When La8Y2Mg [C2/m] is calculated with r2SCAN, the reflectance (λ = 450 nm) is 67 %, the reflectance (λ = 550 nm) is 67 %, the reflectance (λ = 633 nm) is 67 % and the reflectance (λ = 650 nm) is 67 %.
We ran r2SCAN on MgTi4InC2 [P-6m2] and found that its reflectance (λ = 450 nm) is 40 %, its reflectance (λ = 550 nm) is 49 %, its reflectance (λ = 633 nm) is 46 % and its reflectance (λ = 650 nm) is 45 %.
We ran r2SCAN on ZrFe4P12 [Im-3] and found that its reflectance (λ = 450 nm) is 46 %, its reflectance (λ = 550 nm) is 46 %, its reflectance (λ = 633 nm) is 46 % and its reflectance (λ = 650 nm) is 46 %.
When Zr5Zn4In [P4/mmm] is calculated with r2SCAN, the reflectance (λ = 450 nm) is 54 %, the reflectance (λ = 550 nm) is 56 %, the reflectance (λ = 633 nm) is 54 % and the reflectance (λ = 650 nm) is 53 %.
We ran r2SCAN on LaRhPdGa2 [I-4m2] and found that its reflectance (λ = 450 nm) is 48 %, its reflectance (λ = 550 nm) is 50 %, its reflectance (λ = 633 nm) is 58 % and its reflectance (λ = 650 nm) is 59 %.
When YCrMnSi2 [I-4m2] is calculated with r2SCAN, the reflectance (λ = 450 nm) is 50 %, the reflectance (λ = 550 nm) is 49 %, the reflectance (λ = 633 nm) is 50 % and the reflectance (λ = 650 nm) is 50 %.
We ran r2SCAN on ScHfW4 [F-43m] and found that its reflectance (λ = 450 nm) is 63 %, its reflectance (λ = 550 nm) is 61 %, its reflectance (λ = 633 nm) is 58 % and its reflectance (λ = 650 nm) is 58 %.
When LaMgAl3 [I-4m2] is calculated with r2SCAN, the reflectance (λ = 450 nm) is 62 %, the reflectance (λ = 550 nm) is 57 %, the reflectance (λ = 633 nm) is 59 % and the reflectance (λ = 650 nm) is 59 %.
We ran r2SCAN on IrAg2Zn8 [Immm] and found that its reflectance (λ = 450 nm) is 56 %, its reflectance (λ = 550 nm) is 54 %, its reflectance (λ = 633 nm) is 59 % and its reflectance (λ = 650 nm) is 60 %.
We ran r2SCAN on Sc6MgAl5 [Cmmm] and found that its reflectance (λ = 450 nm) is 55 %, its reflectance (λ = 550 nm) is 60 %, its reflectance (λ = 633 nm) is 61 % and its reflectance (λ = 650 nm) is 61 %.
We ran r2SCAN on Fe5B6 [Cmmm] and found that its reflectance (λ = 450 nm) is 46 %, its reflectance (λ = 550 nm) is 48 %, its reflectance (λ = 633 nm) is 48 % and its reflectance (λ = 650 nm) is 49 %.
When Ta2Ni3Ge [P63/mmc] is calculated with r2SCAN, the reflectance (λ = 450 nm) is 52 %, the reflectance (λ = 550 nm) is 54 %, the reflectance (λ = 633 nm) is 55 % and the reflectance (λ = 650 nm) is 55 %.
We ran r2SCAN on BaCoAl6 [P4/mmm] and found that its reflectance (λ = 450 nm) is 56 %, its reflectance (λ = 550 nm) is 53 %, its reflectance (λ = 633 nm) is 52 % and its reflectance (λ = 650 nm) is 51 %.
We ran r2SCAN on CoSn2 [C2/m] and found that its reflectance (λ = 450 nm) is 51 %, its reflectance (λ = 550 nm) is 52 %, its reflectance (λ = 633 nm) is 51 % and its reflectance (λ = 650 nm) is 51 %.
When HfCo4Pd [F-43m] is calculated with r2SCAN, the reflectance (λ = 450 nm) is 52 %, the reflectance (λ = 550 nm) is 56 %, the reflectance (λ = 633 nm) is 60 % and the reflectance (λ = 650 nm) is 63 %.
When TaPt3Cu [C2/c] is calculated with r2SCAN, the reflectance (λ = 450 nm) is 52 %, the reflectance (λ = 550 nm) is 55 %, the reflectance (λ = 633 nm) is 56 % and the reflectance (λ = 650 nm) is 56 %.